Simulation summary

| formula | symmetry | theory | result |
|---|---|---|---|
| Na3SbO3 | I-43m | DFT-r2SCAN | energy above the convex hull 0.0 meV per atom; E_coh 3.74 eV/atom; ρ 3.74 g/cc; energy of formation including the spin-orbit interaction -1.697 eV/atom |
| Sr2HfRuO6 | I4/m | DFT-r2SCAN | magnetic moment at the Ru site 1.13 μB |
| Sr9Ge3N2 | P-3m1 | DFT-r2SCAN | per-atom electron population of the occupied Ge(4s) states 1.8; centre of gravity of the occupied Ge 4s states with respect to the Fermi energy -6.90 eV; per-atom electron population of the occupied Ge(4p) states 4.2; centre of gravity of the occupied Ge 4p states with respect to the Fermi energy -0.61 eV; per-atom electron population of the occupied N(2p) states 4.9; centre of gravity of the occupied N 2p states with respect to the Fermi energy -1.65 eV |
| Fe2IrO6 | P42/mnm | r2SCAN+U | E_f -1.28 eV/atom |